| Crystal | Space group | System | Functional | Remark | Result |
|---|---|---|---|---|---|
| CdTe | F-43m, No. 216 | in tension along [100], other stresses relaxed | r2SCAN meta-GGA | past the first instability in r2SCAN | frequency of the softest non-translational phonon mode in a small supercell under 30% tensile strain (negative values denote imaginary modes) 0.72 THz |
| GaSb | F-43m, No. 216 | in tension along [111], other stresses relaxed | r2SCAN meta-GGA | past the first instability in r2SCAN | frequency of the softest non-translational phonon mode in a small supercell under 15% tensile strain (negative values denote imaginary modes) -0.83 THz |
| W | Pm-3n | A15 structure, in tension along [110], other stresses relaxed | r2SCAN meta-GGA | - | frequency of the softest non-translational phonon mode in a small supercell under 10% tensile strain (negative values denote imaginary modes) 2.19 THz; frequency of the softest non-translational phonon mode in a small supercell under 15% tensile strain (negative values denote imaginary modes) 1.00 THz |
| Co | P6<sub>3</sub>/mmc, No. 194 | in shear on (0001) along [2-1-10], other stresses relaxed | GGA-PBEsol | past the first instability in PBEsol | lowest phonon frequency at 12.2% shear strain (small-supercell wavevectors, translational modes excluded, negative if imaginary) 1.32 THz; lowest phonon frequency at 14% shear strain (small-supercell wavevectors, translational modes excluded, negative if imaginary) -0.51 THz |
| ZrC | Fm-3m, No. 225 | in tension along [100], other stresses relaxed | r2SCAN meta-GGA | - | frequency of the softest non-translational phonon mode in a small supercell under 5% tensile strain (negative values denote imaginary modes) 4.18 THz; frequency of the softest non-translational phonon mode in a small supercell under 7.5% tensile strain (negative values denote imaginary modes) 2.26 THz |
| ZrN | Fm-3m, No. 225 | under a constant hydrostatic pressure of 8 GPa, in tension along [111], other stresses relaxed, stress and strain counted from the hydrostatic state | r2SCAN meta-GGA | - | frequency of the softest non-translational phonon mode in a small supercell under 15% tensile strain (negative values denote imaginary modes) 2.99 THz; frequency of the softest non-translational phonon mode in a small supercell under 20% tensile strain (negative values denote imaginary modes) 1.47 THz |
| CoFe | Pm-3m, No. 221 | in shear on (110) along [1-11], other stresses relaxed | GGA-PBEsol | - | lowest phonon frequency at 14% shear strain (small-supercell wavevectors, translational modes excluded, negative if imaginary) 1.58 THz |
| La2O3 | P-3m1 | A-type structure, in tension along [2-1-10], other stresses relaxed | r2SCAN meta-GGA | - | frequency of the softest non-translational phonon mode in a small supercell under 5% tensile strain (negative values denote imaginary modes) 0.76 THz |
| SiC | F-43m, No. 216 | in biaxial tension in (111), equal strains in the plane, free along its normal | r2SCAN meta-GGA | - | lowest phonon frequency at 16% biaxial strain (small-supercell wavevectors, translational modes excluded, negative if imaginary) 6.78 THz |
| MoS2 | P63/mmc | 2H polytype, in shear on (0001) along [1-100], other stresses relaxed | r2SCAN+rVV10 | - | lowest phonon frequency at 4.4% shear strain (small-supercell wavevectors, translational modes excluded, negative if imaginary) 0.74 THz |
| HfB<sub>2</sub> | P6/mmm, No. 191 | AlB2-type structure, in shear on (0001) along [1-100], other stresses relaxed | r2SCAN meta-GGA | past the first instability in r2SCAN | lowest phonon frequency at 24.5% shear strain (small-supercell wavevectors, translational modes excluded, negative if imaginary) -1.65 THz |
| NbC | Fm-3m, No. 225 | in tension along [111], other stresses relaxed | r2SCAN meta-GGA | - | frequency of the softest non-translational phonon mode in a small supercell under 10% tensile strain (negative values denote imaginary modes) 1.25 THz |